## Ti2Ni3 (space group Cmcm)
r2SCAN results
energy of formation: -0.42 eV per atom

## Ga3Ba (space group P63/mmc)
PET-OMat-S (machine-learned potential) results
volume: 26.9 Å³ per atom

## UBi2O6 (space group P-3m1), (11-20) surface, 3.9 Å film
HISS results
ionization potential: 7.39 eV

## TaYN2O(001) surface (space group Pnma), 11.0-Å-thick slab
r2SCAN results
ionization potential: 5.12 eV

## NiPdGe(10-10) surface (space group P-62m), 21.5-Å-thick slab
r2SCAN results
surface energy: 1.61 J/m²

## Mg2Pb2Se3Te (space group P1), neutral Pb vacancy (next to 4 Se and 2 Te), 32-atom cell
r2SCAN results
mean outward shift of the defect site's first shell of neighbours: 0.059 Å
largest shift of a host atom: 0.161 Å

## D022 Ni3Ta(100) surface (space group I4/mmm), 3.6-Å-thick slab
r2SCAN+rVV10 results
surface energy: 3.26 J/m²

## Zn3AuSr4 (space group Pmm2)
SCAN+rVV10 results
density of states within about 0.4 eV of the Fermi level: 0.752 states/eV per atom

## FeSi2 (space group P4/mmm), Mo substituting for Si, 1 in 16
SCAN results
density of states within about 0.4 eV of the Fermi level: 0.396 states/eV per atom

## AlFe4VSi2 (space group R-3m)
HSE06 results
calculated smallest direct gap: 1.703 eV

## ZrGeO4 (space group C2/c), Hf substituting for Zr, 1 in 4
PBE0 results
calculated widest gap near the Fermi level: 6.600 eV
calculated gap between filled and empty levels: 6.600 eV

## CuAg9(110) surface (space group Pmmm), 6.9-Å-thick slab
EAM (force field) results
surface energy: 0.87 J/m²

## ZnAs2 (space group I4122), neutral H interstitial, 24-atom cell, Zn-rich
PBEsol results
remark: doubtful
defect formation energy: 0.97 eV

## In4AuRh(101) surface (space group P4/mmm), 3.7-Å-thick slab
r2SCAN+SOC results
remark: doubtful: it includes the strain energy of another functional's geometry
surface energy: 0.75 J/m²

## BiCa2Na3O6(001) surface (space group Fddd), 5.0-Å-thick slab
LDA results
remark: doubtful: it includes the strain energy of another functional's geometry
surface energy: 1.21 J/m²

## AgYMg2 (space group F-43m)
SevenNet-0 (machine-learned potential) results
lowest optical phonon at the zone centre (negative if imaginary): 84.81 cm⁻¹